Calculated properties

Crystal; Symmetry; Case; Theory; Result
CoW; Pmma; -; PBEsol; frequency of the lowest Γ-point optical mode (negative values denote imaginary frequencies) 70.63 cm⁻¹
ordered Ta0.5Nb0.5SiP; P4mm; -; PET-OMAD-S (machine-learned potential); frequency of the lowest Γ-point optical mode (negative values denote imaginary frequencies) 130.4 cm⁻¹
laitakarite (Bi4Se3); R-3m; -4.5% uniaxial strain along [1-100], other dimensions held; rVV10; frequency of the lowest Γ-point optical mode (negative values denote imaginary frequencies) 26.50 cm⁻¹
hexagonal-diamond Ge; P6_3/mmc; +2% uniaxial strain along [1-100], other dimensions held; r2SCAN; frequency of the lowest Γ-point optical mode (negative values denote imaginary frequencies) 57.05 cm⁻¹
In2Al2AsBi3; P3m1; -; PBEsol+SOC; frequency of the lowest Γ-point optical mode (negative values denote imaginary frequencies) 20.67 cm⁻¹
AgBi3S6; P-1; -; PBEsol; frequency of the lowest Γ-point optical mode (negative values denote imaginary frequencies) 30.02 cm⁻¹
Ba2PdSe; R-3m; -; PBEsol; frequency of the lowest Γ-point optical mode (negative values denote imaginary frequencies) 65.63 cm⁻¹
Hf4O; Pm-3m; -; PBEsol; "frequency of the lowest Γ-point optical mode (negative values denote imaginary frequencies) 117.0 cm⁻¹; λ 0.390; mean free path of electrons at 300 K 5.878 nm"